Simulation summary

Task: estimate the r2SCAN result for rhombohedral YOF in R-3m.
Answer: shear modulus 69 GPa and Young's modulus 180 GPa

Q: What does PBEsol give for Ti$_9$Ge$_5$Si$_2$ in No. 121?
A: The shear modulus is 63 GPa and the Young's modulus is 165 GPa.

Q: What does r2SCAN give for Sc$_2$Os$_3$Si in No. 194?
A: The shear modulus is 71 GPa and the Young's modulus is 193 GPa.

Task: estimate the r2SCAN result for AgZn2AlO4 in I-42m.
Answer: shear modulus 33 GPa and Young's modulus 92 GPa

Task: estimate the r2SCAN result for niobium diarsenide in No. 12.
Answer: shear modulus 97 GPa and Young's modulus 235 GPa

Task: estimate the r2SCAN result for Li$_3$YN$_2$ in No. 206.
Answer: shear modulus 48 GPa and Young's modulus 122 GPa

Q: What does r2SCAN give for Mg$_3$GaN$_3$ in No. 160?
A: The shear modulus is 81 GPa and the Young's modulus is 201 GPa.

Task: estimate the r²SCAN+rVV10 result for Tl$_2$InTaS$_2$ in No. 160.
Answer: shear modulus 13 GPa and Young's modulus 37 GPa

Q: What does r2SCAN give for HfTaIr2SnBi in P-4m2?
A: The shear modulus is 72 GPa and the Young's modulus is 190 GPa.

Task: estimate the r2SCAN result for beta-brass (CuZn) in Pm-3m.
Answer: shear modulus 40 GPa and Young's modulus 110 GPa
Experiment gives CuZn (Pm-3m) a shear modulus of 36.9 GPa (298 K, Hill average of single-crystal elastic constants, ultrasonic). Experiment gives CuZn (bcc) a Young's modulus of 98.067 GPa (polycrystal).

Q: What does r2SCAN give for BaGeO3 in P-1?
A: The shear modulus is 25 GPa and the Young's modulus is 65 GPa.

Q: What does r²SCAN+U give for Hg2Ni3TeO8 in R-3m?
A: The shear modulus is 34 GPa and the Young's modulus is 93 GPa.

Q: What does r²SCAN+U give for MnPtRh$_2$O$_6$ in No. 146?
A: The shear modulus is 78 GPa and the Young's modulus is 208 GPa.

Task: estimate the r²SCAN+D4 result for tetragonal scheelite BVO.
Answer: shear modulus 49 GPa and Young's modulus 132 GPa

Q: What does r²SCAN+rVV10 give for LiInSiS$_4$ in No. 74?
A: The shear modulus is 38 GPa and the Young's modulus is 97 GPa.

Q: What does r²SCAN+rVV10 give for CaGa$_2$Ge$_2$As$_2$ in No. 166?
A: The shear modulus is 48 GPa and the Young's modulus is 117 GPa.